Within vdW-DF3-opt2, BiSbTe2Br2 [No. 6] is found to have a mixing energy relative to SbTeBr and BiTeBr in the P21/m structure of 0.133 meV per atom.